Computed values

| formula | symmetry | system | method | result |
|---|---|---|---|---|
| Ba3Sr4O7 | Immm | (107) surface, ending in O over Ba3Sr4O5 | r2SCAN meta-GGA | surface energy 0.48 J m⁻² |
| Ta2RhS6 | C2/m | - | r2SCAN+rVV10 | heat of formation -0.97 eV per atom |